Computed values

Crystal & Case & Theory & Remark & Result \\
\hline
self-trapped holes (a peroxide at charge +2) in amorphous Ga-Zn oxide (Ga:Zn = 5:1) & Fermi level at the conduction band minimum, against the perfect film & HSE06 (relaxed in HSE06) & a learned potential made the glass; not checked against measurements, and a related check on crystals missed & standard deviation over sites at the top of the valence band of the formation energy (charge +2) 0.23 eV; standard deviation over sites at the top of the valence band of the formation energy (charge +1) 0.29 eV \\
self-trapped holes (a peroxide at charge +2) in amorphous In-Ga-Zn oxide (In:Ga:Zn = 1:4:1) & Fermi level at the conduction band minimum, against the perfect film & HSE06 hybrid DFT & a learned potential made the glass; not checked against measurements, and a related check on crystals missed & standard deviation over sites at the top of the valence band of the formation energy (charge +2) 0.47 eV \\